Computed values

[PET-MAD-S 1.6 (machine-learned potential)] In2B2P3Sb (space group R3m): softest optical mode frequency at q = 0 (negative if unstable) = 39.67 cm⁻¹